First-principles data

* V₃O₅ (trivanadium pentoxide) (No. 2): r2SCAN+U fit to orders magnon bandwidth by the fit to orders 180 meV, Curie-Weiss temperature by the fit to orders 167 K, mean-field Curie temperature by the fit to orders 225 K, spin-wave stiffness by the fit to orders 62 meV Å² [measured: V3O5 (C2/c): Curie-Weiss temperature -97 K (fit above the metal-insulator transition)]